PtBiTe (Pmn2$_1$) by HISS => calculated band gap 0.0 eV; vs measured: PtBiTe (pyrite type): band gap = 0 eV (a metal, no gap)
LaBiAl$_2$O$_6$ (Imm2), -3% strain applied along the [100] axis by LDA => energy relative to the unstrained cell 10.66 meV/atom, uniaxial stress, positive in tension -11.04 GPa